First-principles data

| Crystal | Case | Method | Remark | Result |
|---|---|---|---|---|
| clean (110) surface of tantalum | Ti atom (in C6H18N3Ti; bonded to 3 N, and to Ta of the surface) of the adsorbed product of the step Ti(NMe2)4 → Ti(NMe2)3* + NMe2*, coverage 0.81 per nm² | r2SCAN+rVV10 | the product may have lower forms | minimum bond distance r_min(Ti–N) 1.90 Å; max. Ti-N bond distance 2.07 Å; Ti–Ta(surf) bond length 2.75 Å; perpendicular height above the outermost heavy atom of the adsorbate-free substrate 2.5 Å |
| bare TiN(100) | surface Ti atom (bonded to 5 N, and to Si of the adsorbate; 0.1 Å below the adsorbate-free surface's top heavy atom; one of 2 alike) beside the adsorbed product of the step Si2Cl6 → SiCl3* + SiCl3* (SiCl3 = trichlorosilyl), coverage 0.86 per nm² | r2SCAN+rVV10 | the product may have lower forms | minimum bond distance r_min(Ti–N) 2.09 Å; max. Ti-N bond distance 2.16 Å; r(Ti_surf–Si_ads) 2.61 Å |